compound & symmetry & case & method & formation enthalpy [eV/atom] \\
\hline
Li7Ag24 & P4/mmm & no spin & r2SCAN & -0.1 \\
Cu2MnTe3 & Pmmn & - & r2SCAN & -0.2 \\